1. La2MgMoO6 (space group R-3, rhombohedral): PBE magnetic moment per atom 0.20 μB per atom